compound & symmetry & case & theory & remark & result \\
\hline
Ta & Im-3m & step along [1-11] on the (110) surface, unreconstructed, one layer high, from the vicinal (5 4 -1) surface with terraces 12.1 Å wide & LDA on rescaled PBEsol geometries & the same calculation in r2SCAN+rVV10 missed its lab check & formation energy per step-edge period 517 meV; step energy per unit length 183.3 meV/Å \\
NiAl (nickel monoaluminide) & No. 221 & step (edge ∥ [010]) on the (100) surface (Al termination), unreconstructed monolayer-high step on vicinal (401) with 11.4 Å wide terraces, second most favorable edge termination in PBEsol at the midpoint of the chemical potential range, 6-fold Al as its least coordinated atom, 0.5 extra Al atoms per step repeat over bulk plus terraces & GGA-PBEsol & the same calculation in r2SCAN+rVV10 missed its lab check; may include a rearrangement that the flat terrace's cell can't make & ledge energy per edge period with μ at the mean of its pure-element bounds 541 meV; step energy per unit length at chemical potentials midway between the pure-element limits 188.9 meV/Å; step formation energy per period in the Ni-rich limit (μ_Ni of pure Ni) 880 meV; step formation energy per period in the Al-rich limit (μ_Al of pure Al) 201 meV \\
Mo (molybdenum) & No. 229 & step edge parallel to [-111] between (211) terraces, no reconstruction, monolayer-high, from the (734) vicinal surface with 15.5 Å wide terraces & RPBE on rescaled PBEsol geometries & the same calculation in r2SCAN+rVV10 missed its lab check & formation energy per step-edge period 178 meV; step energy per unit length 64.8 meV/Å \\
Al (aluminum) & No. 225 & step edge parallel to [010] between (100) terraces, no reconstruction, monolayer-high, from the (701) vicinal surface with 14.1 Å wide terraces & r2SCAN+rVV10 on rescaled PBEsol geometries & this method missed its lab check; not converged with the slab's thickness or the k-mesh & formation energy per step-edge period 283 meV; step energy per unit length 71.1 meV/Å \\
CoSi2 (cobalt disilicide) & - & open [11-2] step on the (111) surface, CaF2 structure, single-trilayer step on unreconstructed (153) vicinal, complete Si/Co/Si terraces of width 5.6 Å, minimum-energy PBEsol edge termination at the center of the chemical potential window, 5-coordinate Si as its least coordinated site, 1 additional Si per edge repeat compared with bulk plus terraces & r2SCAN+rVV10 on rescaled PBEsol geometries & this method missed its lab check & ledge energy per edge period with μ at the mean of its pure-element bounds 1442 meV; step energy per unit length at chemical potentials midway between the pure-element limits 221.9 meV/Å; step formation energy per period in the Co-rich limit (μ_Co of pure Co) 1767 meV; step formation energy per period in the Si-rich limit (μ_Si of pure Si) 1118 meV \\
Ru (ruthenium) & No. 194 & open [1-100] step on the (0001) surface, vicinal (1 1 -2 11), 7.4 Å terraces, step height 1 ML, no reconstruction, avg. of 2 alternating steps & RPBE on rescaled PBEsol geometries & the same calculation in r2SCAN+rVV10 missed its lab check & formation energy per step-edge period 1011 meV; step energy per unit length 214.1 meV/Å \\
MoSi2 (molybdenum disilicide) & - & step edge parallel to [1-11] between (110) terraces, C11b structure, unreconstructed, one layer high, from the vicinal (2 1 -1) surface with terraces 5.9 Å wide, third lowest-energy edge termination in PBEsol at midway chemical potentials, whose least coordinated atom is Mo with 5 neighbours, with 1 fewer Si atom per period than the crystal and its terraces would have & GGA-PBEsol & the same calculation in r2SCAN+rVV10 missed its lab check & ledge energy per edge period with μ at the mean of its pure-element bounds 1702 meV; step energy per unit length at chemical potentials midway between the pure-element limits 377.0 meV/Å; step formation energy per period in the Mo-rich limit (μ_Mo of pure Mo) 1250 meV; step formation energy per period in the Si-rich limit (μ_Si of pure Si) 2155 meV \\
TiN (titanium nitride) & No. 225 & close-packed A-type ledge, whose riser is a square microfacet, on the (111) face (nitrogen termination), vicinal (335), terrace width = 9.5 Å, step height = 1 layer, unreconstructed, minimum-energy edge termination (PBEsol, midpoint μ), CN_min = 3 (N), N deficit vs bulk + terraces = 0.33 atoms/period & LDA on rescaled PBEsol geometries & the same calculation in r2SCAN+rVV10 missed its lab check; the unreconstructed terrace may be unstable against steps & ledge energy per edge period with μ at the mean of its pure-element bounds -930 meV; step energy per unit length at chemical potentials midway between the pure-element limits -314.6 meV/Å; step formation energy per period in the Ti-rich limit (μ_Ti of pure Ti) -1656 meV; step formation energy per period in the N-rich limit (μ_N of pure N) -204 meV \\
W (tungsten) & No. 229 & step edge parallel to [1-10] between (110) terraces, no reconstruction, monolayer-high, from the (3 3 -2) vicinal surface with 4.7 Å wide terraces & RPBE on rescaled PBEsol geometries & the same calculation in r2SCAN+rVV10 missed its lab check & formation energy per step-edge period 906 meV; step energy per unit length 200.4 meV/Å \\
Pb (lead) & No. 225 & step edge parallel to [011] between (100) terraces, no reconstruction, monolayer-high, from the (9 -1 1) vicinal surface with 15.7 Å wide terraces & r2SCAN+rVV10 on rescaled PBEsol geometries & this method missed its lab check; not converged with the slab's thickness or the k-mesh & formation energy per step-edge period 80 meV; step energy per unit length 22.7 meV/Å \\
RuAl & Pm-3m & step along [010] on the Al-ended (100) surface, unreconstructed, one layer high, from the vicinal (501) surface with terraces 14.9 Å wide, second lowest-energy edge termination in PBEsol at midway chemical potentials, whose least coordinated atom is Al with 8 neighbours, with 0.5 fewer Al atoms per period than the crystal and its terraces would have & RPBE on rescaled PBEsol geometries & the same calculation in r2SCAN+rVV10 missed its lab check & ledge energy per edge period with μ at the mean of its pure-element bounds 944 meV; step energy per unit length at chemical potentials midway between the pure-element limits 312.4 meV/Å; step formation energy per period in the Ru-rich limit (μ_Ru of pure Ru) 629 meV; step formation energy per period in the Al-rich limit (μ_Al of pure Al) 1258 meV \\
NiSi2 (nickel disilicide) & - & open [11-2] step on the (111) surface, CaF2 structure, single-trilayer step on unreconstructed (021) vicinal, complete Si/Ni/Si terraces of width 3.8 Å, minimum-energy PBEsol edge termination at the center of the chemical potential window, 6-coordinate Si as its least coordinated site, 1 additional Si per edge repeat compared with bulk plus terraces & GGA-PBEsol & the same calculation in r2SCAN+rVV10 missed its lab check & ledge energy per edge period with μ at the mean of its pure-element bounds 1157 meV; step energy per unit length at chemical potentials midway between the pure-element limits 175.2 meV/Å; step formation energy per period in the Ni-rich limit (μ_Ni of pure Ni) 1495 meV; step formation energy per period in the Si-rich limit (μ_Si of pure Si) 819 meV \\